Simulation summary

According to DFT (PBEsol), the (1 1 0) face of Ag2O3 (space group Fdd2) (12.1 Å thick layer) has a surface energy per unit area of 1.5 J m⁻².

At the r2SCAN meta-GGA level, the (1 0 0) face of Ta4CoSi (space group I422) (12.2 Å thick layer) shows an E_vac − EF of 3.6 eV.